With DD-RSH-CAM, we obtain for a Ce-on-Zr substitution in ordered Hf₀.₅Zr₀.₅O₂ (Cmmm) (remark: not checked against measurements) a luminescence band width at 300 K for capture of a hole by the defect with charge -1 of 0.81 eV.
With HSE, we obtain for an O-on-Sb substitution in ordered AlSb₀.₁₂₅As₀.₈₇₅ (F4̄3m) (chemically ordered alloy) (remark: a charge may not be stable; this method missed its lab check on levels) a luminescence band width at 300 K for capture of a hole by the defect with charge 0 of 0.39 eV.
Calculations on an Ag-on-Mg substitution in ordered Mg₀.₅Zn₀.₅O (Pmc2₁) (chemically ordered alloy) with DD-RSH-CAM (remark: a charge may not be stable; this method missed its lab check on levels) yield a PL band width W(300 K) for electron capture by the 0 state of 0.71 eV.
Calculations on a Pd-on-Ta substitution in ferroelectric lithium tantalate (R3c) with DD-RSH-CAM (remark: a charge may not be stable) yield a luminescence band width at 300 K for capture of a hole by the defect with charge -2 of 0.79 eV.
Calculations on a Li-on-Al substitution in ordered Ga₀.₂₅Al₀.₇₅P (P4̄3m) (chemically ordered alloy) with HSE yield a PL band width W(300 K) for electron capture by the -1 state of 0.35 eV.
With DD-RSH-CAM, we obtain for a Mg interstitial defect in sphalerite (zinc sulfide) (remark: a lower state may be missing; this method missed its lab check on levels) a luminescence band width at 300 K for capture of a hole by the defect with charge +1 of 0.55 eV.
With HSE, we obtain for a Mn interstitial defect in ordered In₀.₁₂₅Al₀.₈₇₅N (Cm) (chemically ordered alloy) (remark: a lower state may be missing; this method missed its lab check on levels) a PL band width W(300 K) for electron capture by the +3 state of 0.66 eV.
Calculations on Bi on Te's site in ZnTe (F-43m) with HSE (remark: not checked against measurements) yield a PL band width W(300 K) for electron capture by the 0 state of 0.30 eV.
Calculations on a Rh-on-Al substitution in ordered AlSb₀.₅As₀.₅ (P4̄m2) (chemically ordered alloy) with DD-RSH-CAM yield a luminescence band width at 300 K for capture of a hole by the defect with charge -1 of 0.26 eV.
With HSE, we obtain for a vanadium-on-Mg substitution in sellaite (magnesium fluoride) (remark: this method missed its lab check on levels) a luminescence band width at 300 K for capture of a hole by the defect with charge 0 of 0.83 eV.
With HSE, we obtain for Ta on Sc's site in cubic Sc2O3 (Ia-3) (on the 24d site with 6 O neighbours at a mean 2.12 Å) (remark: a charge may not be stable) a luminescence band width at 300 K for capture of a hole by the defect with charge +1 of 0.71 eV.
Calculations on a Bi-on-S substitution in ordered ZnSe₀.₂₅S₀.₇₅ (P4̄3m) (chemically ordered alloy) with DD-RSH-CAM (remark: this method missed its lab check on levels) yield a luminescence band width at 300 K for capture of a hole by the defect with charge -1 of 0.37 eV.